DFT results

tetragonal Nb2Si(312) (I4/mcm) by r2SCAN meta-GGA → work function φ 4.07 eV
rhombohedral Hf2CuAl3(12-32) (R-3m) by r2SCAN+rVV10 → work function φ 4.09 eV
α-Zr (P63/mmc), (21-30) surface by r2SCAN meta-GGA → work function φ 3.30 eV [experimental value: Zr (P63/mmc): work function 3.93 eV (mean of literature values)]
monoclinic Sc5GeTe5(010) (C2/m) by r2SCAN+rVV10 → work function φ 4.02 eV
V-phase Nb4Ni4Si7(321), NSP calculation by r2SCAN meta-GGA → work function φ 4.38 eV
Fe6Ga2B (Fm-3m), (111) surface by r2SCAN meta-GGA → work function φ 4.68 eV
Rh7Ir2 (P-3m1), (01-11) surface by r2SCAN+rVV10 → work function φ 5.11 eV
orthorhombic Hf3GeC(010) (Cmcm) by r2SCAN meta-GGA → work function φ 4.83 eV
tetragonal PrNi2Bi2(110) (P4/nmm), NSP calculation by r2SCAN+rVV10 → work function φ 3.79 eV
orthorhombic Hf4ZrN6(001) (Cmcm) by r2SCAN meta-GGA → work function φ 3.74 eV
orthorhombic SmNbB4(110) (Cmmm) by r2SCAN meta-GGA → work function φ 4.02 eV
tetragonal LiTiO2(100) (I4_1/amd) by r2SCAN+rVV10 → work function φ 2.00 eV
monoclinic RhPd3Sb8(110) (P2/m) by r2SCAN+rVV10 → work function φ 4.81 eV
Mn2CuAl3 (Cmmm), (100) surface by r2SCAN meta-GGA → work function φ 4.60 eV
Er3Ag2Ga9 (Immm), (123) surface by r2SCAN meta-GGA → work function φ 4.20 eV
tetragonal Ag4Zn3(105) (I4/mmm) by r2SCAN meta-GGA → work function φ 4.44 eV